Computed values

r2SCAN+rVV10 run on C₁₀H₆Cl₄O₂P₂ (P2₁) finished: elastic modulus c44 = 6.3 GPa, elastic modulus c55 = 7.2 GPa, elastic modulus c66 = 7.1 GPa, elastic modulus c15 = 0.4 GPa, elastic modulus c25 = 2.4 GPa, elastic modulus c35 = -2.1 GPa